With HSE06 hybrid DFT, we obtain for SeSr [P63/mmc] a computed band gap Eg of 2.67 eV. In the lab, SeSr (NaCl type, Fm-3m) shows an optical gap of 3.73 eV (300 K, absorption edge).

Calculations on the (11-20) Ba2SiSnZn2 surface [P-6m2] (film 4.5 angstroms in thickness) with HISS yield a computed band gap Eg of 0.94 eV.

Calculations on P4Sn3 [R-3m] with HISS yield a computed band gap Eg of 0.00 eV.

Calculations on the (100) InPd2Y2 surface [P4/mbm] (film 3.8 angstroms in thickness) with HSE06 hybrid DFT yield a computed band gap Eg of 0.00 eV.

With mBEEF, we obtain for the (001) BiFeSc4 surface [C2/c] (film 5.2 angstroms in thickness) a computed band gap Eg of 0.00 eV.

Calculations on Ag2K2S4Ti [P1] with M11 yield a computed band gap Eg of 5.87 eV.

Calculations on the (100) surface of TiMn2Ga5 [I4/mmm] (7.6 Å film) with r2SCAN meta-GGA yield a computed band gap Eg of 0.00 eV.

With r2SCAN meta-GGA, we obtain for Al5CuMn4 [P4/mmm] a computed band gap Eg of 0.00 eV.